First-principles data

Calculations on a free-standing (001) film of 6 cation layers cut from polar orthorhombic (Pca21) HfO2 (polar axis c, with 1 × (F⁻ added on the positive face and H⁺ added on the negative face) per 26 Å² cell) with PBEsol on r²SCAN+rVV10 geometries (remark: not checked against measurements; sensitive to the arrangement of H) yield a vacuum level at the polarization's positive face minus that at its negative face of -0.06 eV.
With LDA on r²SCAN+rVV10 geometries, we obtain for a free-standing (001) slab of polar orthorhombic (Pca21) Hf0.5Zr0.5O2 with 6 cation layers (polar axis c, Hf and Zr in alternate planes, at +1.5% biaxial strain, with 1 × (OH⁻ added on the positive face and H⁺ added on the negative face) per 27 Å² cell) (remark: not checked against measurements; sensitive to the arrangement of H) a vacuum level at the polarization's positive face minus that at its negative face of 0.37 eV.
Calculations on a free-standing (101) film of 8 cation layers cut from polar orthorhombic (Pca21) ZrO2 (polar axis c, with 1 × (Cl⁻ added on the positive face and H⁺ added on the negative face) per 37 Å² cell) with r²SCAN on r²SCAN+rVV10 geometries (remark: not checked against measurements; sensitive to the arrangement of H) yield a vacuum level at the polarization's positive face minus that at its negative face of 1.15 eV.